Calculated properties

1. L10 NiPt (P4/mmm), temperature: 300 K: r2SCAN meta-GGA (remark: metallic, and in good metals electrons carry most of the heat; the lattice part leaves out scattering by electrons, so may be too high) electronic thermal conductivity by Wiedemann Franz at 300 K (PBEsol) 170 W/(m K), lattice thermal conductivity (a) 7.4 W/(m K), lattice thermal conductivity (b) 7.4 W/(m K), lattice thermal conductivity (c) 5.2 W/(m K)
2. orthorhombic MnCoSi, temperature: 300 K: r2SCAN meta-GGA (remark: metallic, and in good metals electrons carry most of the heat; the lattice part leaves out scattering by electrons, so may be too high) electronic thermal conductivity by Wiedemann Franz at 300 K (PBEsol) 13 W/(m K), lattice thermal conductivity 13 W/(m K), isotopically pure lattice thermal conductivity 13 W/(m K), lattice thermal conductivity in 100 nm grains 8.6 W/(m K), lattice thermal diffusivity 4.4 mm²/s, isochoric heat capacity 2.99 MJ/(m³ K), heat capacity weighted anharmonic linewidth percent of frequency 0.79
3. B19 VPt (Pmma), at 300 K: r2SCAN meta-GGA (remark: metallic, and in good metals electrons carry most of the heat; the lattice part leaves out scattering by electrons, so may be too high) electronic thermal conductivity by Wiedemann Franz at 300 K 27 W/(m K), lattice thermal conductivity 17 W/(m K), isotopically pure lattice thermal conductivity 17 W/(m K), lattice thermal conductivity in 100 nm grains 10 W/(m K), lattice thermal diffusivity 6.2 mm²/s, isochoric heat capacity 2.71 MJ/(m³ K), heat capacity weighted anharmonic linewidth percent of frequency 0.62
4. Ni3Sn-type MoRh₃, temperature: 300 K: r2SCAN meta-GGA (remark: metallic, and in good metals electrons carry most of the heat; the lattice part leaves out scattering by electrons, so may be too high) electronic thermal conductivity by Wiedemann Franz at 300 K 37 W/(m K), lattice thermal conductivity (a) 15 W/(m K), lattice thermal conductivity (b) 15 W/(m K), lattice thermal conductivity (c) 25 W/(m K)
5. cubic Ti₄C₃N (Pm3̄m), temperature: 300 K: r2SCAN meta-GGA (remark: metallic, and in good metals electrons carry most of the heat; the lattice part leaves out scattering by electrons, so may be too high) electronic thermal conductivity by Wiedemann Franz at 300 K 48 W/(m K), lattice thermal conductivity 39 W/(m K), isotopically pure lattice thermal conductivity 42 W/(m K), lattice thermal conductivity in 100 nm grains 21 W/(m K), lattice thermal diffusivity 14 mm²/s, isochoric heat capacity 2.89 MJ/(m³ K), heat capacity weighted anharmonic linewidth percent of frequency 0.61
6. hexagonal Ti₂ZnN (P6₃/mmc), temperature: 300 K: r2SCAN meta-GGA (remark: metallic, and in good metals electrons carry most of the heat; the lattice part leaves out scattering by electrons, so may be too high) electronic thermal conductivity by Wiedemann Franz at 300 K 21 W/(m K), lattice thermal conductivity 9.2 W/(m K), isotopically pure lattice thermal conductivity 9.5 W/(m K), lattice thermal conductivity in 100 nm grains 5.9 W/(m K), lattice thermal diffusivity 3.5 mm²/s, isochoric heat capacity 2.60 MJ/(m³ K), heat capacity weighted anharmonic linewidth percent of frequency 1.8
7. Hf2S (P63/mmc), at 300 K: r2SCAN meta-GGA (remark: metallic, and in good metals electrons carry most of the heat; the lattice part leaves out scattering by electrons, so may be too high) electronic thermal conductivity by Wiedemann Franz at 300 K 17 W/(m K), lattice thermal conductivity (a) 45 W/(m K), lattice thermal conductivity (b) 45 W/(m K), lattice thermal conductivity (c) 31 W/(m K)
8. tetragonal Ba₂Nb₅O₉ (P4/mmm), temperature: 300 K: r2SCAN meta-GGA (remark: metallic, and in good metals electrons carry most of the heat; the lattice part leaves out scattering by electrons, so may be too high) electronic thermal conductivity by Wiedemann Franz at 300 K 31 W/(m K), lattice thermal conductivity 9.5 W/(m K), isotopically pure lattice thermal conductivity 9.6 W/(m K), lattice thermal conductivity in 100 nm grains 6.4 W/(m K), lattice thermal diffusivity 3.8 mm²/s, isochoric heat capacity 2.51 MJ/(m³ K), heat capacity weighted anharmonic linewidth percent of frequency 1.2
9. orthorhombic Sc₅Ge₄ (Pnma), temperature: 300 K: r2SCAN meta-GGA (remark: metallic, and in good metals electrons carry most of the heat; the lattice part leaves out scattering by electrons, so may be too high) electronic thermal conductivity by Wiedemann Franz at 300 K (PBEsol) 4.6 W/(m K), lattice thermal conductivity within one 100 nm grain (a) 2.1 W/(m K), lattice thermal conductivity within one 100 nm grain (b) 2.0 W/(m K), lattice thermal conductivity within one 100 nm grain (c) 2.0 W/(m K)
10. YB4 (P4/mbm), at 300 K: r2SCAN meta-GGA (remark: metallic, and in good metals electrons carry most of the heat; the lattice part leaves out scattering by electrons, so may be too high) electronic thermal conductivity by Wiedemann Franz at 300 K 39 W/(m K), lattice thermal conductivity (a) 41 W/(m K), lattice thermal conductivity (b) 41 W/(m K), lattice thermal conductivity (c) 44 W/(m K) [lab value: thermal conductivity = 29.2 W/(m K) (300 K), thermal conductivity = 29.16 W/(m K) (ceramic, 298 K, pressed and sintered, 22-30% porosity, converted to zero porosity, steady-state method)]
11. cubic Pd₁₆S₇ (I4̄3m), temperature: 300 K: r2SCAN meta-GGA (remark: metallic, and in good metals electrons carry most of the heat; the lattice part leaves out scattering by electrons, so may be too high) electronic thermal conductivity by Wiedemann Franz at 300 K 3.8 W/(m K), lattice thermal conductivity 1.3 W/(m K), isotopically pure lattice thermal conductivity 1.3 W/(m K), lattice thermal conductivity in 100 nm grains 1.1 W/(m K), lattice thermal diffusivity 0.52 mm²/s, isochoric heat capacity 2.44 MJ/(m³ K), heat capacity weighted anharmonic linewidth percent of frequency 2.5
12. beta-Nb₂C, temperature: 300 K: r2SCAN meta-GGA (remark: metallic, and in good metals electrons carry most of the heat; the lattice part leaves out scattering by electrons, so may be too high) electronic thermal conductivity by Wiedemann Franz at 300 K 20 W/(m K), lattice thermal conductivity 46 W/(m K), isotopically pure lattice thermal conductivity 46 W/(m K), lattice thermal conductivity in 100 nm grains 22 W/(m K), lattice thermal diffusivity 20 mm²/s, isochoric heat capacity 2.33 MJ/(m³ K), heat capacity weighted anharmonic linewidth percent of frequency 0.10 [lab value: Nb2C (hcp, P63/mmc): thermal conductivity = 17 W/(m K) (296 K)]
13. L12 Fe₃Ga, temperature: 300 K: r2SCAN meta-GGA (remark: metallic, and in good metals electrons carry most of the heat; the lattice part leaves out scattering by electrons, so may be too high) electronic thermal conductivity by Wiedemann Franz at 300 K (PBEsol) 33 W/(m K), lattice thermal conductivity 20 W/(m K), isotopically pure lattice thermal conductivity 21 W/(m K), lattice thermal conductivity in 100 nm grains 17 W/(m K), lattice thermal diffusivity 6.4 mm²/s, isochoric heat capacity 3.15 MJ/(m³ K), heat capacity weighted anharmonic linewidth percent of frequency 0.87
14. 1T-SiTe2 (P-3m1), at 300 K: r2SCAN+rVV10 (remark: metallic, and in good metals electrons carry most of the heat; the lattice part leaves out scattering by electrons, so may be too high) electronic thermal conductivity by Wiedemann Franz at 300 K (PBEsol + spin-orbit coupling) 11 W/(m K), lattice thermal conductivity (a) 8.7 W/(m K), lattice thermal conductivity (b) 8.7 W/(m K), lattice thermal conductivity (c) 1.6 W/(m K)
15. Ni5Al3 (Cmmm), at 300 K: r2SCAN meta-GGA (remark: metallic, and in good metals electrons carry most of the heat; the lattice part leaves out scattering by electrons, so may be too high) electronic thermal conductivity by Wiedemann Franz at 300 K 59 W/(m K), lattice thermal conductivity (a) 13 W/(m K), lattice thermal conductivity (b) 13 W/(m K), lattice thermal conductivity (c) 11 W/(m K)
16. orthorhombic CaRh₂B₂ (Fddd), temperature: 300 K: r2SCAN meta-GGA (remark: metallic, and in good metals electrons carry most of the heat; the lattice part leaves out scattering by electrons, so may be too high) electronic thermal conductivity by Wiedemann Franz at 300 K 19 W/(m K), lattice thermal conductivity 14 W/(m K), isotopically pure lattice thermal conductivity 14 W/(m K), lattice thermal conductivity in 100 nm grains 8.5 W/(m K), lattice thermal diffusivity 5.9 mm²/s, isochoric heat capacity 2.34 MJ/(m³ K), heat capacity weighted anharmonic linewidth percent of frequency 1.1
17. cubic TaIr₇ (Fm3̄m), temperature: 300 K: r2SCAN meta-GGA (remark: metallic, and in good metals electrons carry most of the heat; the lattice part leaves out scattering by electrons, so may be too high) electronic thermal conductivity by Wiedemann Franz at 300 K 66 W/(m K), lattice thermal conductivity 22 W/(m K), isotopically pure lattice thermal conductivity 23 W/(m K), lattice thermal conductivity in 100 nm grains 15 W/(m K), lattice thermal diffusivity 8.1 mm²/s, isochoric heat capacity 2.74 MJ/(m³ K), heat capacity weighted anharmonic linewidth percent of frequency 0.26
18. TiS (P63/mmc), at 300 K: r2SCAN meta-GGA (remark: metallic, and in good metals electrons carry most of the heat; the lattice part leaves out scattering by electrons, so may be too high) electronic thermal conductivity by Wiedemann Franz at 300 K 14 W/(m K), lattice thermal conductivity 25 W/(m K), isotopically pure lattice thermal conductivity 26 W/(m K), lattice thermal conductivity in 100 nm grains 15 W/(m K), lattice thermal diffusivity 10 mm²/s, isochoric heat capacity 2.44 MJ/(m³ K), heat capacity weighted anharmonic linewidth percent of frequency 0.57 [lab value: TiS (α): thermal conductivity = 4.81 W/(m K)]
19. cubic PtAg₃ (Pm3̄m), temperature: 300 K: r2SCAN meta-GGA (remark: metallic, and in good metals electrons carry most of the heat; the lattice part leaves out scattering by electrons, so may be too high) electronic thermal conductivity by Wiedemann Franz at 300 K 280 W/(m K), lattice thermal conductivity 3.5 W/(m K), isotopically pure lattice thermal conductivity 3.5 W/(m K), lattice thermal conductivity in 100 nm grains 3.0 W/(m K), lattice thermal diffusivity 1.4 mm²/s, isochoric heat capacity 2.42 MJ/(m³ K), heat capacity weighted anharmonic linewidth percent of frequency 2.7
20. tetragonal WSi₂, temperature: 300 K: r2SCAN meta-GGA (remark: metallic, and in good metals electrons carry most of the heat; the lattice part leaves out scattering by electrons, so may be too high) electronic thermal conductivity by Wiedemann Franz at 300 K 71 W/(m K), lattice thermal conductivity 30 W/(m K), isotopically pure lattice thermal conductivity 32 W/(m K), lattice thermal conductivity in 100 nm grains 17 W/(m K), lattice thermal diffusivity 11 mm²/s, isochoric heat capacity 2.63 MJ/(m³ K), heat capacity weighted anharmonic linewidth percent of frequency 0.44 [lab value: thermal conductivity = 47.7 W/(m K) (293 K)]
21. MnB (Cmcm), at 300 K: r2SCAN meta-GGA (remark: metallic, and in good metals electrons carry most of the heat; the lattice part leaves out scattering by electrons, so may be too high) electronic thermal conductivity by Wiedemann Franz at 300 K (PBEsol) 39 W/(m K), lattice thermal conductivity 81 W/(m K), isotopically pure lattice thermal conductivity 82 W/(m K), lattice thermal conductivity in 100 nm grains 36 W/(m K), lattice thermal diffusivity 23 mm²/s, isochoric heat capacity 3.49 MJ/(m³ K), heat capacity weighted anharmonic linewidth percent of frequency 0.48 [lab value: MnB (Pnma): thermal conductivity = 7.7 W/(m K)]
22. β-WB (Cmcm), temperature: 300 K: r2SCAN meta-GGA (remark: metallic, and in good metals electrons carry most of the heat; the lattice part leaves out scattering by electrons, so may be too high) electronic thermal conductivity by Wiedemann Franz at 300 K 56 W/(m K), lattice thermal conductivity (a) 31 W/(m K), lattice thermal conductivity (b) 33 W/(m K), lattice thermal conductivity (c) 36 W/(m K) [lab value: WB (I41/amd): thermal conductivity = 46.89 W/(m K)]
23. C16 CuAl₂, temperature: 300 K: r2SCAN meta-GGA (remark: metallic, and in good metals electrons carry most of the heat; the lattice part leaves out scattering by electrons, so may be too high) electronic thermal conductivity by Wiedemann Franz at 300 K 130 W/(m K), lattice thermal conductivity 5.8 W/(m K), isotopically pure lattice thermal conductivity 5.8 W/(m K), lattice thermal conductivity in 100 nm grains 4.0 W/(m K), lattice thermal diffusivity 2.2 mm²/s, isochoric heat capacity 2.62 MJ/(m³ K), heat capacity weighted anharmonic linewidth percent of frequency 2.2
24. 1T-PdTe₂, temperature: 300 K: r2SCAN+rVV10 (remark: metallic, and in good metals electrons carry most of the heat; the lattice part leaves out scattering by electrons, so may be too high) electronic thermal conductivity by Wiedemann Franz at 300 K (r2SCAN) 31 W/(m K), lattice thermal conductivity 7.0 W/(m K), isotopically pure lattice thermal conductivity 7.2 W/(m K), lattice thermal conductivity in 100 nm grains 5.3 W/(m K), lattice thermal diffusivity 4.3 mm²/s, isochoric heat capacity 1.64 MJ/(m³ K), heat capacity weighted anharmonic linewidth percent of frequency 0.92
25. orthorhombic perovskite SrNbO₃, temperature: 300 K: r2SCAN meta-GGA (remark: metallic, and in good metals electrons carry most of the heat; the lattice part leaves out scattering by electrons, so may be too high) electronic thermal conductivity by Wiedemann Franz at 300 K 67 W/(m K), lattice thermal conductivity (a) 4.8 W/(m K), lattice thermal conductivity (b) 4.6 W/(m K), lattice thermal conductivity (c) 4.6 W/(m K)
26. orthorhombic NbPt₂ (Immm), temperature: 300 K: r2SCAN meta-GGA (remark: metallic, and in good metals electrons carry most of the heat; the lattice part leaves out scattering by electrons, so may be too high) electronic thermal conductivity by Wiedemann Franz at 300 K 59 W/(m K), lattice thermal conductivity (a) 13 W/(m K), lattice thermal conductivity (b) 8.1 W/(m K), lattice thermal conductivity (c) 6.8 W/(m K)
27. Zr3NiO (Cmcm), at 300 K: r2SCAN meta-GGA (remark: metallic, and in good metals electrons carry most of the heat; the lattice part leaves out scattering by electrons, so may be too high) electronic thermal conductivity by Wiedemann Franz at 300 K 11 W/(m K), lattice thermal conductivity within one 100 nm grain (a) 6.1 W/(m K), lattice thermal conductivity within one 100 nm grain (b) 3.5 W/(m K), lattice thermal conductivity within one 100 nm grain (c) 4.8 W/(m K)
28. trigonal V₂C (P3̄m1), temperature: 300 K: r2SCAN meta-GGA (remark: metallic, and in good metals electrons carry most of the heat; the lattice part leaves out scattering by electrons, so may be too high) electronic thermal conductivity by Wiedemann Franz at 300 K 30 W/(m K), lattice thermal conductivity 150 W/(m K), isotopically pure lattice thermal conductivity 150 W/(m K), lattice thermal conductivity in 100 nm grains 62 W/(m K), lattice thermal diffusivity 53 mm²/s, isochoric heat capacity 2.80 MJ/(m³ K), heat capacity weighted anharmonic linewidth percent of frequency 0.27
29. tetragonal Mn₂Ga₅ (P4/mbm), temperature: 300 K: r2SCAN meta-GGA (remark: metallic, and in good metals electrons carry most of the heat; the lattice part leaves out scattering by electrons, so may be too high) electronic thermal conductivity by Wiedemann Franz at 300 K (PBEsol) 21 W/(m K), lattice thermal conductivity (a) 3.2 W/(m K), lattice thermal conductivity (b) 3.2 W/(m K), lattice thermal conductivity (c) 9.1 W/(m K)
30. Ti3O (P-31c), at 300 K: r2SCAN meta-GGA (remark: metallic, and in good metals electrons carry most of the heat; the lattice part leaves out scattering by electrons, so may be too high) electronic thermal conductivity by Wiedemann Franz at 300 K (PBEsol) 5.8 W/(m K), lattice thermal conductivity 17 W/(m K), isotopically pure lattice thermal conductivity 18 W/(m K), lattice thermal conductivity in 100 nm grains 11 W/(m K), lattice thermal diffusivity 6.7 mm²/s, isochoric heat capacity 2.57 MJ/(m³ K), heat capacity weighted anharmonic linewidth percent of frequency 0.49 [lab value: Ti3O (phase not stated): thermal conductivity = 2.92 W/(m K) (300 to 1100 K)]
31. FeAl6 (Cmcm), at 300 K: r2SCAN meta-GGA (remark: metallic, and in good metals electrons carry most of the heat; the lattice part leaves out scattering by electrons, so may be too high) electronic thermal conductivity by Wiedemann Franz at 300 K 18 W/(m K), lattice thermal conductivity (a) 4.6 W/(m K), lattice thermal conductivity (b) 4.4 W/(m K), lattice thermal conductivity (c) 3.7 W/(m K)
32. trigonal W₂C (P3̄1m), temperature: 300 K: r2SCAN meta-GGA (remark: metallic, and in good metals electrons carry most of the heat; the lattice part leaves out scattering by electrons, so may be too high) electronic thermal conductivity by Wiedemann Franz at 300 K 16 W/(m K), lattice thermal conductivity (a) 14 W/(m K), lattice thermal conductivity (b) 14 W/(m K), lattice thermal conductivity (c) 12 W/(m K) [lab value: W2C (hexagonal): thermal conductivity = 29.31 W/(m K); W2C (phase not stated): thermal conductivity = 29.3 W/(m K)]